Calculated properties

According to PBEsol, Sn substituting for Al (site 2 of 5) in In2Al5As7 (Cm) (1 in 15) (remark: doubtful) has a substitution energy of 1.46 eV.
At the PBEsol level, In3K2 (I4/mmm) shows a mean atomic volume of 34.8 Å^3/atom.
According to r2SCAN, a neutral Ir vacancy in CrFe4Ir (F-43m) (24-atom cell, from the pure elements) (remark: doubtful: it includes the strain energy of another functional's geometry) has an energy of formation of 3.49 eV.
At the PBEsol level, neutral N(i) in Ti2NaO4 (Fd-3m) (28-atom cell, from the pure elements) shows an energy of formation of 2.45 eV.
At the SG4 level, the (110) surface of TiVCrMn (P4mm) (10.2 Å film) shows a density of states within about 0.2 eV of the Fermi energy of 1.266 states/eV per atom.
According to HSE06, the (100) face of ZrHfCN (I-4m2) (9.2 Å film) has an electron work function of 2.89 eV.
At the LDA+U level, a 2D slab of plutonium triiodide (PuI3) (Cmcm) (2 layers) shows a total magnetic moment per atom of 1.25 μB per atom.
According to HSE12, the (001) face of Bi2Ba5O2 (C2/m) (15.5 Å film) (remark: doubtful: it includes the strain energy of another functional's geometry) has a surface formation energy of 0.42 J/m².
At the rev-vdW-DF2 level, Mg4TeSeCl4 (C2/m) shows a ΔH_f of -1.61 eV per atom.
According to HSE03, the (001) surface of CoCrP2 (P21/m) (11.6 Å film) (remark: doubtful: it includes the strain energy of another functional's geometry) has a surface formation energy of 2.16 J/m².
At the HSE06 level, a neutral In vacancy (10-fold site) in Sr2Ag3In6 (P31m) (33-atom cell, from the pure elements) (remark: doubtful: it includes the strain energy of another functional's geometry) shows an energy of formation of 1.13 eV.
At the HSE06 level, Zn substituting for As in LaPtAs (P63/mmc) (1 in 12) shows a density of states within about 0.4 eV of the Fermi energy of 0.236 states/eV per atom.